fluorite-type NbH2 (space group Fm-3m) | anisotropic Eliashberg theory in r2SCAN | superconducting temperature by anisotropic Eliashberg theory in r2SCAN: 1.4 K
LiBeAs (space group P4/nmm) | r²SCAN | lattice thermal conductivity in its best direction at 300 K by the Boltzmann equation in r2SCAN: 9.97 W/(m K) | free path beyond which half of the heat is carried at 300 K by the Boltzmann equation in r2SCAN: 17.8 nm | mean lattice thermal conductivity with one isotope of each element at 300 K by the Boltzmann equation in r2SCAN: 8.21 W/(m K) | share of the heat-carrying phonons' scattering that is by four-phonon collisions at 300 K by the Boltzmann equation in r2SCAN: 9 % | lattice thermal conductivity along a at 300 K by the Boltzmann equation in r2SCAN: 9.97 W/(m K) | lattice thermal conductivity along b at 300 K by the Boltzmann equation in r2SCAN: 9.97 W/(m K)
YAgS2 (space group P3m1) | r²SCAN | energy of formation: -1.6 eV/atom
Ba2LaNbO6 (space group C2/m) | r²SCAN | net moment: 0.0 μB/atom